DFT results

revPBE gives a neutral selenium vacancy (VSe) in a sheet of ordered GeS₀.₅Se₀.₅ (32-atom cell, from the pure elements) (remark: doubtful: it includes the strain energy of another functional's geometry) an energy of formation of 1.55 eV.
DFT (r2SCAN) predicts that a neutral selenium vacancy (VSe) (site 3 of 4) in TaTi₂SnSe₈ in P2/m (24-atom cell, from the pure elements) (remark: doubtful: it includes the strain energy of another functional's geometry) has an energy of formation of 2.68 eV.
DFT (PBEsol) predicts that neutral antisite yttrium on the scandium sublattice (YSc) in YSc₂Ga₂N₅ in R3̄m (30-atom cell, from the pure elements) has an energy of formation of 0.77 eV.
LAK gives a neutral O vacancy (site 4 of 4) in LuScSi2O7 in C2 (33-atom cell, from the pure elements) (remark: doubtful: it includes the strain energy of another functional's geometry) an energy of formation of 6.41 eV.